Calculated properties

Within PET-MAD-S 1.6 (machine-learned potential), Mg2MoN2Cl [P-6m2, No. 187] is found to have a heat of formation of -0.88 eV atom⁻¹.